DFT results

- O diffusion along the coherent interface of Rh(111) with Ru(0001), coincidence lattice with 1:1 surface cells, θ = 0°, ε(Ru) = -0.6%, -0.6%: RPBE (remark: the same calculation in r2SCAN missed its lab check; an idealized interface) substitutional O energy relative to the most stable O site there 0.00 eV, E(O_i) − E(most stable O state there) 0.08 eV
- O diffusion along the Σ5 (210)[001] symmetric tilt grain boundary in fcc Rh: DFT (r2SCAN) (remark: this method missed its lab check) substitutional O energy relative to the most stable O site there 0.38 eV, E(O_i) − E(most stable O state there) 0.00 eV
- O diffusion along the coincidence interface of Rh(111) with Ta-terminated WC-type TaN(0001), 16:13 supercell match, relative rotation 13.9°, with the strain (1.5% and 1.5%) applied to TaN: DFT-PBEsol (remark: the same calculation in r2SCAN missed its lab check; an idealized interface) substitutional O energy relative to the most stable O site there 1.57 eV, E(O_i) − E(most stable O state there) 0.00 eV